crystal & symmetry & system & functional & remark & maximum zone-center phonon frequency (no LO-TO splitting) [cm⁻¹] \\
\hline
chalcopyrite CuGaTe$_{2}$ & I$\bar{4}$2d & under uniaxial strain of -1.5% in the [110] direction & hybrid DFT (HSE06) & without LO-TO splitting & 212 \\
Sr$_{5}$Ga & P4/mmm & - & DFT-PBEsol & without LO-TO splitting & 113 \\
TaNbCo$_{6}$Al$_{4}$ & I4/mmm & (001) in-plane biaxial strain of -0.75% & DFT (r2SCAN) & without LO-TO splitting & 420 \\
A15 V$_{3}$Sn & - & - & DFT (r2SCAN) & without LO-TO splitting & 262 \\
SrPt$_{2}$Cu$_{3}$ & P6/mmm & - & BEEF-vdW & without LO-TO splitting & 212 \\
CsKS & P4$_{2}$/mmc & - & MACE-MPA-0 (machine-learned potential) & without LO-TO splitting & 152 \\
Sr2SeTe & R3m & - & DFT-PBEsol & without LO-TO splitting & 159 \\
TiPdGe & Pnma & - & DFT-PBEsol & without LO-TO splitting & 287 \\
Ga$_{5}$Al$_{3}$TeSe$_{7}$ & P3m1 & - & PET-OMat-S+D3(BJ) (machine-learned potential) & without LO-TO splitting & 442 \\
BaAsF & Cmcm & (001) in-plane biaxial strain of -1% & DFT-PBEsol & without LO-TO splitting & 253 \\
antifluorite K2O & Fm-3m & - & DFT (r2SCAN) & without LO-TO splitting & 217 \\
HfPt$_{4}$ & I4/m & - & DFT (r2SCAN) & without LO-TO splitting & 145 \\